HfZrO₄ (HZO) in Pmmn, biaxially strained by +0.75% in the (001) plane / r2SCAN / electron band mass 0.97 m_0
rock-salt silver bromide / PBE / electron band mass 0.20 m_0; vs measured: electron mass = 0.288 m_e (rocksalt, polaron mass, cyclotron resonance)
SnGe₂O₆ in C2, biaxially strained by -1% in the (010) plane / PBE / electron band mass 0.41 m_0
Na₂H₆SeSO₁₀ in P1 / PBEsol / electron band mass 0.87 m_0
SnSi5C6 in Pm, -0.75% biaxial strain in the (001) plane / GFN1-xTB (tight binding) / electron band mass 0.42 m_0
MgZn₄O₅ in R3m / r2SCAN / electron band mass 0.22 m_0
InGa3Se4 in P3m1 / PBE+D3(BJ) / electron band mass 0.10 m_0
ScBi₂GaO₆ in R3̄, biaxially strained by -3% in the (0001) plane / LDA / electron band mass 0.41 m_0
elpasolite (dipotassium sodium hexafluoroaluminate), biaxially strained by +2% in the (111) plane / PBEsol / electron band mass 0.53 m_0
Mg4ZnS2Te3 in Cm, on the lattice of Cd4ZnS2Te3 / SCAN (remark: doubtful) / electron band mass 0.18 m_0
beta-silicon nitride in P6₃/m, at 3 GPa / GFN1-xTB (tight binding) / electron band mass 1.26 m_0; vs measured: Si3N4 (amorphous): electron mass = 0.5 m_e (film, approximate value)
LiBiO₃ (lithium bismuthate) in R3̄c, at 5 GPa / PBEsol / electron band mass 0.54 m_0